DFT results

[r²SCAN+rVV10] copper cadmium germanium selenide (001) [I-42m] on top of BST50(110) [I4mm] [perovskite (100)]: work of separation = 0.856 J/m², shortest nearest-neighbour distance across the interface = 1.92 Å, dipole potential step across the interface = -0.198 eV
[r²SCAN+rVV10] BaMg2P2(10-11) [P-3m1] on top of Ag3AsSe3(11-20) [R3c]: work of separation = 0.869 J/m², shortest nearest-neighbour distance across the interface = 2.42 Å, dipole potential step across the interface = -1.54 eV
[r²SCAN+rVV10] Zr3Al3C5(0001) [P6_3/mmc] on top of boron phosphide (111)B [F-43m] (remark: this method failed a lab check: work of separation): work of separation = 3.19 J/m²
[r2SCAN] Al on amorphous SiO2 (remark: a learned potential made the glass): effective workfunction Φ_eff = 3.90 eV, vacuum work function of the electrode cleaved from the insulator = 4.12 eV, work per unit area to separate the interface without relaxation = 0.913 J/m²